[r2SCAN] Ti4AuZn3 in Pmma, orthorhombic: mean Ti Bader volume = 12.0 Å³, mean Au Bader volume = 24.9 Å³, mean Zn Bader volume = 17.8 Å³
[r2SCAN] LaY2Ni4Al2 in C2/m, monoclinic: lanthanum electric field gradient (V_zz) = -9.45 ×10²¹ V/m², quadrupole asymmetry parameter for lanthanum = 0.30, absolute value of the nuclear quadrupole coupling constant of lanthanum = 47.1 MHz, highest-frequency La NQR line = 10.0 MHz, yttrium electric field gradient (V_zz) = 4.76 ×10²¹ V/m², quadrupole asymmetry parameter for yttrium = 0.69
[r2SCAN] Ca6Ni2Sn in Immm, orthorhombic: L* (CIELAB colour) = 75, CIELAB a* = 2, yellowness (b*) = -3, CIELAB chroma C* = 4
[r2SCAN] TmMnGe in P-62m, hexagonal (remark: 4f moments left out): fractional change in magnetic moment per fractional change in volume = 0.63, bulk modulus of elasticity = 84.9 GPa
[r2SCAN] Mg2Ti4CN in P-3m1, trigonal: small-sphere absorption in water over the 400–700 nm range = 18 μm²/μm³, small-sphere absorption in water over the 700–1350 nm range = 6.4 μm²/μm³
[r2SCAN] AuTl2 in I4/mcm, tetragonal: spectral width of the indefinite-permittivity range = 0.00 eV, absorptive part ε_2 of the interband dielectric function averaged from 800 to 2500 nm = 54
[r2SCAN+rVV10] Ba6P2N in P21/c, monoclinic: μ_0M_s = 0.037 T
[r2SCAN+rVV10] SnBS3 in P21/c, monoclinic: ratio of bulk to shear moduli (K/G) = 1.70, longitudinal sound velocity = 3.39 km s⁻¹, transverse speed of sound = 1.95 km s⁻¹, v_m = 2.16 km s⁻¹, θ_Debye = 233 K, minimum lattice contribution to the thermal conductivity = 0.53 W/(m K)
[r2SCAN] Zn5Ga in P4/mmm, tetragonal: mean Zn Bader volume = 14.4 Å³, mean Ga Bader volume = 16.9 Å³
[r2SCAN] CaHg2 in P6/mmm: D(E_F) with spin-orbit interaction = 0.41 per eV per atom
[r2SCAN] LaY3Pd2 in Pmc21: bare conduction-electron plasma energy E_p = 2.16 eV, smallest principal value of unscreened ħω_p = 1.88 eV, lowest plasmon frequency = 11.68 eV, localised surface plasmon Q factor (−ε_1/ε_2) for 633 nm light = 0.30, opaque-surface solar absorptance α_sol = 45 %, daylight transmittance of a 10 nm film = 34 %
[r2SCAN] BaIr3Sn2 in P6/mmm, hexagonal: minimum Ir–Sn interatomic distance = 2.67 Å, minimum Ba–Sn interatomic distance = 3.45 Å
[r2SCAN] MgFeIn4 in Pmma, orthorhombic: modulus of rigidity (G) = 16.0 GPa, Young's modulus (Y) = 43.6 GPa, Poisson's coefficient ν = 0.36, mass density = 6.77 g cm⁻³, bulk modulus of elasticity = 50.6 GPa, Ranganathan–Ostoja-Starzewski anisotropy index = 2.1
[r2SCAN+rVV10] KNa3Th2Te6 in C2/m, monoclinic: distance to the convex hull = 46 meV per atom, cohesive energy = 4.01 eV atom⁻¹, mass density = 5.39 g cm⁻³, E_form (SOC) = -1.333 eV atom⁻¹
[r2SCAN] ordered Ta0.5Nb0.5 in Cmmm, orthorhombic: N_5d(E_F) of Ta in states/(eV·Ta atom) = 1.18, N_4d(E_F) of Nb in states/(eV·Nb atom) = 1.10
[r2SCAN] VNiAl2 in P4/mmm, tetragonal: absolute value of the nuclear quadrupole coupling constant of nickel = 12.5 MHz, highest-frequency Ni NQR line = 6.24 MHz, aluminum electric field gradient (V_zz) = 1.18 ×10²¹ V/m², quadrupole asymmetry parameter for aluminum = 0.90, absolute value of the nuclear quadrupole coupling constant of aluminum = 4.18 MHz, highest-frequency Al NQR line = 1.13 MHz
[r2SCAN+U+rVV10] C4H6CoO6 in P21/c, monoclinic: second-order elastic constant C44 = 32.2 GPa, second-order elastic constant C55 = 24.3 GPa, second-order elastic constant C66 = 11.0 GPa, second-order elastic constant C15 = 16.4 GPa, second-order elastic constant C25 = -4.4 GPa, second-order elastic constant C35 = 9.4 GPa
[r2SCAN] NbRh2Pd in P4/mmm, tetragonal: average Nb Bader charge = 1.50 e, average Rh Bader charge = -0.51 e, average Pd Bader charge = -0.48 e
[r2SCAN+rVV10] C10H14CuN4O12 in P-1: minimum O–H interatomic distance = 0.97 Å, minimum N–H interatomic distance = 1.04 Å, minimum C–H interatomic distance = 1.07 Å, minimum C–O interatomic distance = 1.22 Å, shortest N–N bond length = 1.32 Å, minimum C–N interatomic distance = 1.35 Å
[HSE06] Sr3Cu2Zn2Sb4 in P-3m1, trigonal: theoretical band gap with SOC = 0.00 eV
[r2SCAN] MnRh2Cu in P4/mmm: 3d-projected electron count per Mn site in the occupied bands = 5.5, barycentre of the filled part of the Mn 3d band referenced to the Fermi energy = -2.88 eV, 4d-projected electron count per Rh site in the occupied bands = 8.4, barycentre of the filled part of the Rh 4d band referenced to the Fermi energy = -2.63 eV, 3d-projected electron count per Cu site in the occupied bands = 9.7, barycentre of the filled part of the Cu 3d band referenced to the Fermi energy = -2.91 eV
[r2SCAN + SOC] RbAg3Cd4F12 in Im-3, cubic: Δ_SO = 0.002 eV, VB spin splitting = 0.00 meV, valence-band spin-splitting coefficient α = 0.00 eV Å, CB spin splitting = 0.00 meV, spin-splitting coefficient α_CB = 0.00 eV Å
[r2SCAN+U+rVV10] Bi2NiF8 in C2/m, monoclinic: conduction-band effective mass = 26.00 mₑ
[r2SCAN] Ca6Ir2Ag in Immm: spectral width of the indefinite-permittivity range = 0.00 eV, absorptive part ε_2 of the interband dielectric function averaged from 800 to 2500 nm = 31
[r2SCAN] Ti4NiC2 in Cmcm, orthorhombic: L* (CIELAB colour) = 72, CIELAB a* = 1, yellowness (b*) = -3, CIELAB chroma C* = 3
[r2SCAN] Ag5BiS4 in Pmmn, orthorhombic: second-order elastic constant C44 = 10.8 GPa, second-order elastic constant C55 = 14.7 GPa, second-order elastic constant C66 = 9.2 GPa
[r2SCAN] Ti3Co4Sn in P4/mmm: magnitude of the Co spin magnetic moment with spin-orbit coupling = 1.34 Bohr magnetons, total spin mag. moment incl. SO coupling = 3.96 μB per formula unit
[r2SCAN] Mg6Pt5Cu in P2/m, monoclinic: second-order elastic constant C46 = 14.6 GPa
[r2SCAN] Ce8TaS17 in C2/m: 5d-projected electron count per Ce site in the occupied bands = 2.0, 4f-projected electron count per Ce site in the occupied bands = 1.0, barycentre of the filled part of the Ce 4f band referenced to the Fermi energy = -1.09 eV, 5d-projected electron count per Ta site in the occupied bands = 3.5, 3p-projected electron count per S site in the occupied bands = 4.5, barycentre of the filled part of the S 3p band referenced to the Fermi energy = -2.65 eV
[r2SCAN+U shifted to the HSE06 gap] ZnCoTeO6 in P-31c: theoretical onset–gap separation (E_onset − E_gap) = 0.02 eV, threshold energy for direct absorption of 10 per micrometer = 2.84 eV, absorption coefficient at 589 nm from direct transitions = 0.00 per μm, theoretical maximum power conversion efficiency of a 0.5 μm thick solar cell from direct absorption = 10.0 %
[r2SCAN+U shifted to the HSE06 gap] PbV2(P2O7)2 in P-1, triclinic: long-wavelength refractive index = 1.76, ε_∞ = 3.09, index of refraction n for 589 nm light = 1.79, birefringence Δn at long wavelengths = 0.062, birefringence Δn at 589 nm = 0.072, Abbe number (ν_d) = 37
[r2SCAN] AgAu5Si in P4/mmm: theoretical band gap with SOC = 0.00 eV